[GGA-PBEsol] bcc niobium, P = 3 GPa: bulk modulus = 192 GPa [experimental value: Nb (bcc, Im-3m) at ambient pressure: bulk modulus 170.3 GPa]
[GGA-PBEsol] D022 NbPd3: DOS near EF (about ±0.2 eV) = 0.464 states/eV per atom, average Fermi velocity = 4.591 10⁵ m/s, G_VRH = 96.18 GPa, Young's modulus (Voigt–Reuss–Hill average) = 253.1 GPa, elastic tensor component C11 = 310.0 GPa, elastic tensor component C12 = 200.3 GPa